the polar o-phase of HfO$_{2}$ (Pca2₁) ((001)-oriented film, ε = -1% (biaxial), monodomain, x1 along the long cell axis, x3 along P referenced to fluorite) was studied in LDA (remark: not checked against measurements), where its piezoelectric strain coefficient d$_{33}$,f of a clamped thin film, normal to the film plane equals -2.84 pm/V.
An O atom (bonded to 2 In and 2 Zn; 2.91 Å from the defect) at interstitial H (charge -1; as H on metal; nearest metals Zn at 1.7 Å, In at 1.9 Å, Zn at 2.8 Å, Zn at 2.9 Å and Zn at 3.2 Å) in amorphous mixed oxide of indium, gallium and zinc in the atomic proportions 1:3:6 was studied in r2SCAN (remark: not checked against measurements; a learned potential made the glass; usually not the lowest form at this charge; without the cell's charged background, about 0.2 eV higher per unit of positive charge; with the core hole its sign may differ), where its initial-state contribution to the O 1s binding energy shift from the average over O atoms in the defect-free film equals -0.05 eV and its initial-state ΔBE(O 1s) vs. the same atom without the defect equals -0.22 eV.